At the HSE06+D3 level, a nanosheet of PtSn2HfSe8 [Cm] (2L) shows a mean nearest-neighbour (NN) spacing of 2.598 Å, a thickness between the outermost atoms of 9.615 Å and a mean layer spacing of 6.372 Å.
According to BEEF-vdW, the Ga3ZnLa (001) surface [P2_1/m] (thickness t = 22.8 Å) has a calculated energy band gap of 0.00 eV.
According to PET-MAD-S 1.6 (machine-learned potential), Ga4PtPd3La3 [Imm2] has a Voigt–Reuss–Hill shear modulus of 14.99 GPa, an E_VRH of 42.27 GPa, a maximum zone-centre vibrational frequency of the computational cell of 204.3 cm-1, a mixing enthalpy with respect to Immm La3Pd4Ga4 and Immm La3Pt4Ga4 of 6.917 meV atom⁻¹, a Poisson's ratio (Voigt–Reuss–Hill average) of 0.410 and a polycrystalline longitudinal elastic wave velocity vl of 3.409 km/s.
According to PBEsol, Nb substituting for Sc in ScRuNiZn [F-43m] (1 in 8) has a density of states within about 0.4 eV of the Fermi energy of 0.616 states/eV per atom.
At the HSE06 level, Y2Ir3Si5 [C2/c] shows a density of states within about 0.4 eV of the Fermi energy of 0.286 states/eV per atom.
According to LDA, the Fe2BaSi2 (101) surface [I4/mmm] (thickness t = 11.4 Å) (remark: doubtful: the result may owe much to the strain of another method's geometry) has a magnetic moment per atom of 0.58 μ_B/atom.
According to EAM (force field), the CuAg (001) surface [Cmmm] (thickness t = 6.9 Å) has a specific surface energy of 1.22 J/m^2.
At the r2SCAN+rVV10 level, a neutral Ti vacancy in Ti2WNi [Fm-3m] (32-atom cell) shows a density of states within about 0.4 eV of the Fermi energy of 0.790 states/eV per atom.
At the PBEsol level, substitutional N on the O site (N_{O}) in NiFr2O2 [I4/mmm] (1 out of 10) shows a calculated electronic gap between occupied and empty levels of 0.000 eV.
According to HSE03, the Mo6WNb2 (110) surface [C2/m] (thickness t = 8.4 Å) has a density of states within about 0.2 eV of the Fermi energy of 0.705 states/eV per atom.
At the PBEsol level, TiRuAgAl [I-4m2] shows a lowest zone-centre optic mode frequency (negative when imaginary) of 117.0 cm-1.
At the LDA level, the CrMo (010) surface [Cmmm] (thickness t = 8.5 Å) (remark: doubtful: it includes the strain energy of another functional's geometry) shows a specific surface energy of 3.20 J/m^2.
At the r2SCAN level, substitutional Ge on the P site (Ge_{P}) (site 2 of 2) in Al6GaP4As3 [Imm2] (1 out of 8) (remark: doubtful) shows a total magnetic moment per cell of 0.226 μ_B and a largest on-site spin moment of 0.043 μ_B.
At the PBEsol+DMFT level, the iron chromium sulfide (010) surface [C2/m] (thickness t = 4.7 Å) shows a maximum dynamically screened moment of a d shell in the paramagnetic state of 1.847 μ_B, a largest instantaneous d-shell moment m_inst of 2.569 μ_B and a m*/m_band of 2.750.
At the r2SCAN level, the (110) surface of Al2SiS [I-42d] (11.7 Å film) shows an electron affinity of 4.36 eV.
At the r2SCAN level, P substituting for N (5-fold site) in Mg3BN3 [P63/mmc] (1 in 24) shows a substitution energy of 2.54 eV.
According to PBEsol+D3(BJ), a neutral Pb vacancy in La2PbI2 [P-3m1] (35-atom cell) has a calculated electronic gap between occupied and empty levels of 0.000 eV.
According to r2SCAN, AlZn2SrSi [I4mm] has a density of states within about 0.4 eV of the Fermi energy of 0.224 states/eV per atom.
According to AM05, substitutional Ta on the Nb site (Ta_{Nb}) (15-fold site) in Cu3Nb4 [Cmmm] (1 out of 16) has a density of states within about 0.4 eV of the Fermi energy of 0.895 states/eV per atom.
At the r2SCAN+SOC level, a neutral Hg vacancy (site 2 of 3) in Hg3Zn2Se5 [Cm] (30-atom cell, from the pure elements) (remark: doubtful: it includes the strain energy of another functional's geometry) shows an E_form of 2.13 eV.
According to r2SCAN, the Pd2PtHf (100) surface [I4/mmm] (thickness t = 4.0 Å) has a workfunction of 4.46 eV.
According to r2SCAN, Cu substituting for W (next to 8 W) in FeW3 [Fm-3m] (1 in 24) has a lattice constant a of 6.192 Å, a mean dopant-site bond length (CN = 8) of 2.657 Å and a change in average atomic volume of -1.174 %.
According to HISS, a (010)-oriented slab of CdMgS2 (approximately 13 Å thick, with Sn on the outermost Mg sites) has an electron affinity of 2.85 eV.
At the PBEsol level, the Ti2Te (100) surface [C2/m] (thickness t = 14.1 Å) shows a workfunction of 4.02 eV.
According to r2SCAN, a neutral Zr vacancy in Zr3RhGa5 [P31m] (27-atom cell, from the pure elements) has an E_form of 2.51 eV.
According to PBEsol+D3(BJ), Ga5As3Te3 [Pmm2] has a density of states within about 0.4 eV of the Fermi energy of 0.080 states/eV per atom.
At the r2SCAN level, the Cu5Au (10-10) surface [P-62m] (thickness t = 3.9 Å) shows a mean nearest-neighbour (NN) spacing of 2.471 Å, a slab thickness d between the centres of the outermost atoms of 2.458 Å and a shortest interatomic contact of 2.433 Å.
At the r2SCAN level, the neutral S vacancy (V_{S}) (site 3 of 3) in GaNi2S3 [Cc] (36-atom simulation cell) shows a density of states within about 0.4 eV of the Fermi energy of 0.818 states/eV per atom.
According to r2SCAN, CoLa2CaO6 [R-3] has a lattice constant a of 5.747 Å and a lattice constant c of 13.35 Å.
According to revPBE0, substitutional P on the O site (P_{O}) (site 1 of 2) in TaFeNi2O6 [R3] (1 out of 24) (remark: doubtful) has a calculated largest gap near EF of 2.203 eV.
According to SCAN+rVV10, CsTbS2 [R-3m] has a largest on-site spin moment of 5.855 μ_B.
At the r2SCAN level, a neutral Hg-on-Zn antisite defect (Hg_{Zn}) (site 1 of 4) in Zn4HgMgS6 [P3m1] (pure-element reservoirs, 36-atom supercell) shows an E_form of 1.59 eV.